Computed values

| Compound | Symmetry | Case | Theory | Mean atomic volume [A^3/atom] |
|---|---|---|---|---|
| trigonal NbSi₂CGe₂ | P3m1, No. 156 | - | DFT (PBE) | 15.9 |
| monoclinic NbTi₃O₈ (niobium titanium oxide) | P2/m, No. 10 | (010)-plane biaxial strain: +2% | DFT (r2SCAN) | 11.1 |